Computed values

When titanium gallium nitride (Ti2GaN) (P63/mmc) is calculated with r2SCAN, the lattice parameter a is 2.997 angstrom, the c lattice constant is 13.25 angstrom, the mass density is 5.782 g cm⁻³, the mean nearest-neighbour (NN) spacing is 2.252 angstrom and the min. NN distance for Ga is 2.767 angstrom. In experiments on Ti2GaN (P63/mmc), a = 3, c = 13.3 Å and the density is 5.73 g/cm³ (hexagonal, from lattice parameters).
When Na2TiTeO6 (R3) (-2.4% equibiaxial strain in (0001)) is calculated with HSE06, the lattice parameter a is 5.088 angstrom, the c lattice constant is 16.07 angstrom, the mass density is 4.389 g cm⁻³, the mean nearest-neighbour (NN) spacing is 1.972 angstrom, the minimum first-shell coordination distance d_min of Ti is 1.897 angstrom and the first-shell Ti bond distance (max.) is 2.003 angstrom.
We ran r2SCAN on NaZnAsO4 (sodium zinc arsenate) (I-4) and found that its lattice parameter a is 5.083 angstrom, its c lattice constant is 7.704 angstrom, its mass density is 3.792 g cm⁻³ and its mean nearest-neighbour (NN) spacing is 1.826 angstrom.
When HfSn2SSe5 (P3m1) is calculated with r2SCAN+D3(BJ), the lattice parameter a is 3.777 angstrom, the c lattice constant is 18.58 angstrom, the mass density is 6.098 g cm⁻³ and the mean nearest-neighbour (NN) spacing is 2.666 angstrom.